* Hg2Cd4S3Se3 (P3m1), +1.6% biaxial strain in the (0001) plane: Stillinger-Weber (force field) strain energy per atom 4.846 meV atom⁻¹, avg. in-plane stress (+ = tension) 1.815 GPa
* RbYIn2Br6 (R3), +1.6% biaxial strain in the (10-10) plane: r2SCAN strain energy per atom 0.143 meV atom⁻¹, avg. in-plane stress (+ = tension) 0.050 GPa
* orthorhombic Zn₂Pt₃Mg₃ (Immm), (001) biaxial strain, ε = +0.5%: SevenNet-0 (machine-learned potential) strain energy per atom 0.287 meV atom⁻¹, avg. in-plane stress (+ = tension) 0.579 GPa
* zinc-blende MgSe, under +3.38% shear between [001] and [110]: PET-MAD-S 1.6 (machine-learned potential) strain energy per atom 2.563 meV atom⁻¹, shear stress 0.897 GPa
* stannite Cu2CdSnS4 (I-42m), -1% uniaxial strain along [100]: MS0 strain energy per atom 0.451 meV atom⁻¹, stress along the uniaxial loading direction (positive for tension) -0.456 GPa
* chalcopyrite SnZnP₂ (I-42d), +3% biaxial strain in (110), no Poisson relaxation: PET-OMAD-S (machine-learned potential) strain energy per atom 19.78 meV atom⁻¹, avg. in-plane stress (+ = tension) 4.448 GPa
* cubic SnIr₇ (Fm-3m), uniaxial strain ∥ [110]: +2.4%: GFN1-xTB (tight binding) strain energy per atom 8.463 meV atom⁻¹, stress along the uniaxial loading direction (positive for tension) 6.905 GPa
* cubic perovskite CaRbH₃, +2.4% biaxial strain in (001), no Poisson relaxation: PET-OMat-S (machine-learned potential) strain energy per atom 3.907 meV atom⁻¹, avg. in-plane stress (+ = tension) 1.289 GPa